{"compound": "tetragonal B2BeCr2", "space_group": "P4/mbm", "method": "r²SCAN", "reflectance at 450 nm [%]": 54, "reflectance at 550 nm [%]": 55, "reflectance at 633 nm [%]": 55, "reflectance at 650 nm [%]": 55}
{"compound": "trigonal Au3MgY2", "space_group": "P-3m1", "method": "r²SCAN", "reflectance at 450 nm [%]": 40, "reflectance at 550 nm [%]": 48, "reflectance at 633 nm [%]": 65, "reflectance at 650 nm [%]": 67}
{"compound": "tetragonal AsAuCu2Se4", "space_group": "I-42m", "method": "r²SCAN", "reflectance at 450 nm [%]": 35, "reflectance at 550 nm [%]": 41, "reflectance at 633 nm [%]": 36, "reflectance at 650 nm [%]": 34}
{"compound": "cubic IrMgRhSi", "space_group": "F-43m", "method": "r²SCAN", "reflectance at 450 nm [%]": 49, "reflectance at 550 nm [%]": 46, "reflectance at 633 nm [%]": 46, "reflectance at 650 nm [%]": 47}
{"compound": "monoclinic Ag2Al5Ga5", "space_group": "C2/m", "method": "r²SCAN", "reflectance at 450 nm [%]": 84, "reflectance at 550 nm [%]": 84, "reflectance at 633 nm [%]": 85, "reflectance at 650 nm [%]": 85}
{"compound": "monoclinic SbSe6Zr2", "space_group": "C2/m", "method": "r2SCAN+rVV10", "reflectance at 450 nm [%]": 34, "reflectance at 550 nm [%]": 30, "reflectance at 633 nm [%]": 32, "reflectance at 650 nm [%]": 32}
{"compound": "tetragonal RhRu2U", "space_group": "P4/mmm", "method": "r²SCAN", "reflectance at 450 nm [%]": 63, "reflectance at 550 nm [%]": 61, "reflectance at 633 nm [%]": 65, "reflectance at 650 nm [%]": 65}
{"compound": "monoclinic C2OY6", "space_group": "C2/m", "method": "r2SCAN+rVV10", "reflectance at 450 nm [%]": 29, "reflectance at 550 nm [%]": 32, "reflectance at 633 nm [%]": 36, "reflectance at 650 nm [%]": 38}